Calculated properties

Crystal  System  Functional  Remark  Result
SiOCH model surface of methylated a-SiO2 (2.8 Si-CH3/nm², 1.4 OH/nm²)  reaction O-H* + Cu(dmap)2 → O-Cu(dmap)* + Hdmap (Cu(dmap)2 = bis(1-dimethylamino-2-propoxo)copper), in-plane cell area 1.45 nm²  HSE06-D3(BJ)//r²SCAN+rVV10  not checked against measurements; one patch of a glass that a learned potential made; the slab may have a lower form  reaction energy (from the separated reactants to the adsorbed products) -1.23 eV; reaction energy (from the separated reactants to the separated products) -0.18 eV; desorption energy of the gaseous product 1.05 eV
amorphous MoO3 with 4.1 OH per nm² (a model of molybdenum's native oxide)  reaction O-H* + Hf(NMe2)4 → O-Hf(NMe2)3* + HNMe2 (Hf(NMe2)4 = tetrakis(dimethylamido)hafnium) at a full inhibitor layer of pyridine (bound by pyridine → C5H4N* + H*; 2.0 per nm²), 1.46 nm² cell  optB88-vdW//r²SCAN+rVV10  not checked against measurements; its electronic state is in doubt; one patch of a glass that a learned potential made  reaction energy (from the separated reactants to the separated products) -1.76 eV
hydroxylated hexagonal La2O3(0001), with 10.0 OH per nm²  reaction [C6H6N]* + MoO2Cl2 → Cl* + [C6H6N]MoO2Cl at a full inhibitor layer of aniline (bound by aniline + OH* → C6H6N* + H2O; 3.3 per nm²), less one molecule per cell,, 1.20 nm² cell, gas at 10 Pa  transition-state theory on optB88-vdW//r²SCAN+rVV10  not checked against measurements; from a constrained structure, not a true saddle; the products lie above the transition state; the slab has a lower form; the surface has many forms, and lower ones may exist; with estimated vibrations  Arrhenius activation energy of the reaction from the adsorbed state (400 °C) 0.33 eV; log10 of the rate constant of the reaction from the adsorbed state in s⁻¹ (400 °C) 10.7; log10 of the reaction probability per collision (400 °C) 0.0
clean TiN(100)  reaction Mo(CO)6 → Mo(CO)5* + CO* at a full inhibitor layer of butanal (bound by butanal → C4H7O* + ½ H2; 5.6 per nm²), in-plane cell area 1.78 nm²  rev-vdW-DF2//r²SCAN+rVV10  not checked against measurements  reaction energy (from the separated reactants to the adsorbed products) 1.76 eV
hydrogen-passivated Si0.5Ge0.5(100)-(2×1) surface with a single H on every dimer atom  reaction MoOCl4 → MoOCl3* + Cl* (opening one of the surface's Si-Ge bonds), in-plane cell area 1.22 nm²  r²SCAN+rVV10  one random arrangement of the alloy; other bonds change too  length of the new Mo-Ge bond in the product 2.58 Å; length of the new Cl-Si bond in the product 2.07 Å
amorphous WO3 with 4.1 OH per nm² (a model of tungsten's native oxide), carrying the product of Ru(PhEt)(Et-chd) → Ru(PhEt)* + Et-chd  reaction Ru(PhEt)* + H2 → Ru(H2)* + PhEt, in-plane cell area 1.46 nm²  HSE06-D3(BJ)//r²SCAN+rVV10  not checked against measurements; a lower path may exist; a spin crossing wasn't calculated; its electronic state is in doubt; one patch of a glass that a learned potential made; the precursor's own reaction is doubtful; the products lie above the transition state; the saddle covers only an earlier part of the step  activation barrier (from the adsorbed state) 0.84 eV; transition-state energy (relative to the separated reactants) 0.72 eV
monoclinic HfO2(-111) chlorinated to 2.3 Cl/nm² at terminal sites and 6.9 Cl/nm² at bridging sites  reaction Mo(CO)6 → Mo(CO)5* + CO, 1.31 nm² periodic slab, gas held at 10 Pa  transition-state theory on optB88-vdW//r²SCAN+rVV10  not checked against measurements; includes the strain of a crowded layer  Arrhenius activation energy of desorption of the gaseous product (250 °C) 0.12 eV; log10 of the rate constant of desorption of the gaseous product in s⁻¹ (250 °C) 12.4
clean W(110) surface  bis(ethylbenzene)molybdenum adsorbed on a full inhibitor layer of aniline (bound by aniline → C6H6N* + ½ H2; 2.7 per nm²), less one molecule per cell,, 1.48 nm² periodic slab, gas held at 10 Pa  transition-state theory on r²SCAN+rVV10  not checked against measurements; a structure isn't fully relaxed; crowded by its periodic images; with estimated vibrations  log10 of the equilibrium fractional coverage by the intact molecule, ignoring reactions (250 °C) -5.2